A pair made of a substitutional Ba impurity at the Hf site and a substitutional Sn impurity at the Hf site in monoclinic hafnia [P21/c, no. 14] (charge -1, spin 1/2, about C1 symmetry, nucleus: Ba with 8 O at 2.38 to 3.21 Å, part of the defect, 4.43 Å from the atom with the most spin) was studied in PBEsol on HSE06 geometries, where its Ba-137 NQCC equals -116 MHz and its ∫(ρ↑ − ρ↓) dV over the atom's Voronoi cell equals 0.025 electrons.